First-principles data

Crystal  System  Method  θ$_{max}$(Br–B–N) [°]
gaseous BBr3(NHMe2)  name: tribromo(dimethylamine)boron  ωB97X-D3(BJ)  108